DFT results

When CsNaCd3O4 (Cm) is calculated with r²SCAN shifted to the HSE06 gap, the n (λ = 589 nm, E at 18° to c) is 2.18, the refractive index along the b axis at 589 nm is 2.35 and the principal refractive index at 589 nm (26° from a) is 2.43. When Cs2Hg2NiBr8 (P-1) is calculated with r²SCAN+U+rVV10 shifted to the HSE06 gap, the n (λ = 589 nm, E at 18° to c) is 1.90, the principal refractive index at 589 nm (52° from a) is 1.93 and the refractive index at 589 nm for light polarized at 42° to b is 2.16. We ran r²SCAN shifted to the HSE06 gap + spin-orbit coupling on Rb3KTl2I6 (C2/m) and found that its index of refraction at 589 nm for light polarized perpendicular to the ab-plane is 1.99, its refractive index along the b axis at 589 nm is 2.01 and its a-axis refractive index at 589 nm is 2.01. We ran r²SCAN+rVV10 shifted to the HSE06 gap on GdPoAt (Pmmn) and found that its a-axis refractive index at 589 nm is 3.31, its refractive index along the b axis at 589 nm is 3.71 and its refractive index for 589 nm light polarised parallel to the c-axis is 2.95. When Ba2Cu2HfSe5 (C2/m) is calculated with r²SCAN+rVV10 shifted to the HSE06 gap, the principal refractive index at 589 nm (12° from a) is 2.84, the refractive index along the b axis at 589 nm is 3.07 and the n (λ = 589 nm, E at 14° to c) is 3.34. We ran r²SCAN shifted to the HSE06 gap on Ag4InF7 (P-1) and found that its n (λ = 589 nm, E at 23° to c) is 1.83, its refractive index at 589 nm for light polarized at 37° to b is 1.90 and its principal refractive index at 589 nm (17° from a) is 1.98. We ran r²SCAN+rVV10 shifted to the HSE06 gap on Ba2AgAs (R-3m) and found that its ordinary refractive index at 589 nm is 4.12 and its refractive index for 589 nm light polarised parallel to the c-axis is 4.19. When KBeCl3 (C2/m) is calculated with r²SCAN+rVV10 shifted to the HSE06 gap, the n (λ = 589 nm, E at 41° to c) is 1.66, the principal refractive index at 589 nm (43° from a) is 1.67 and the refractive index along the b axis at 589 nm is 1.68.